Simulation summary

PET-OMat-S (machine-learned potential) gives Ba2CdGa7 in P-4m2 a formation energy of -0.41 eV/atom.
r2SCAN predicts that ScTiNi in Pnma has a formation energy of -0.37 eV/atom.
PBEsol predicts that Ba2NiPtSe6 in P-3m1 has a formation energy of -0.91 eV/atom.
SevenNet-0 (machine-learned potential) predicts that ordered Co$_{2}$Si$_{0.5}$Ge$_{0.5}$ in No. 31 has a formation energy of -0.32 eV/atom.